Computed values

RhAl (Pm-3m), interstitial P, most stable site, P next to 2 Al and 4 Rh, P taken from P2 gas / RPBE on rescaled r²SCAN geometries (remark: not checked against measurements; the small cell strains the interstitial, raising its energy) / solution energy (without zero-point energy) 4.44 eV / solution energy (with zero-point energy from r2SCAN) 4.50 eV
polar orthorhombic (Pca21) ZrO2 with Ga on 6.25% of the cation sites and compensating vacancies on 1.56% of the O sites, clamped to the polar phase's (001) plane at 0% biaxial strain, in its own lowest orientation, one quasi-random Zr30Ga2O63 cell / PBEsol (remark: not checked against measurements) / shortest edge of the pseudocubic cell 5.041 Å / middle edge of the pseudocubic cell 5.067 Å / longest edge of the pseudocubic cell 5.247 Å